DFT results

Within HISS, a neutral Si-on-Te antisite in a sheet of YSiTe3 (40-atom cell) is found to have a CBM depth below vacuum of 4.65 eV.
Within optB86b-vdW, Co2ZnAl3 (P4/mmm) is found to have a net magnetic moment μ of 0.08 μ_B/atom.
Within hybrid DFT (HSE06), V2TiMoO8(010) surface (Immm, #71) (9.8 Å slab) is found to have a mean density of states in a window of roughly ±0.2 eV centred on EF of 0.090 states/eV per atom, a DOS spin polarization near EF of 100 % and a maximum local spin moment of 1.622 μB.
Ni6Zn8Ga(0001) surface (R-3, #148) (9.7 Å slab) was studied in r²SCAN+rVV10, where its work function φ equals 4.28 eV.
A vanadium-on-Pd substitution in B20 PdAl (with 3.12% vanadium) was studied in DFT (r2SCAN) (remark: doubtful), where its mean density of states in a window of roughly ±0.4 eV centred on EF equals 0.236 states/eV per atom.
Within PET-OMat-S (machine-learned potential), the Sn_Si defect in full-Heusler Co2FeSi (1-in-8 replacement) is found to have a ΔE_sub of 1.71 eV.
Within HSE06+D3(BJ), the Cl_Se defect (site 1 of 2) in 3R-niobium(IV) selenide (1-in-32 replacement) (remark: doubtful: the cells may differ in a second way, such as a distortion that only some of them made, so their differences needn't come from the stated change) is found to have a ΔE_sub of -1.30 eV.
The Zr_La defect in KLaTi2O6 (Imm2, #44) (1-in-4 replacement) was studied in r²SCAN+D3(BJ) (remark: doubtful), where its net spin magnetisation per cell equals 0.480 μB and its maximum local spin moment equals 0.054 μB.
Within DFT (r2SCAN), MgZr5ScSn (Amm2, #38) is found to have a crystal density of 5.947 g/cm³, a mean nearest-neighbour distance of 3.118 angstrom, a unit cell dimension a of 5.168 angstrom, a unit-cell edge length b of 6.327 angstrom, a c-axis length of 11.00 angstrom and an average distance d_avg from Zr to the 12 nearest atoms of 3.170 angstrom.
The Cu_Pd^0 defect in PdCuGaO4 (Imma, #74) (28-atom simulation cell, with respect to the elemental phases) was studied in DFT (PBEsol) (remark: doubtful), where its formation enthalpy equals 0.05 eV.
B2PSb(11-20) surface (R3m, #160) (5.2 Å slab) was studied in sX-LDA (remark: doubtful: it includes the strain energy of another functional's geometry), where its surface energy equals 1.50 J/m².
A neutral Pt vacancy (site 1 of 5) in TaVPt14 (P4/mmm) (32-atom cell, from the pure elements) was studied in SevenNet-l3i5 (machine-learned potential), where its formation enthalpy equals 0.45 eV.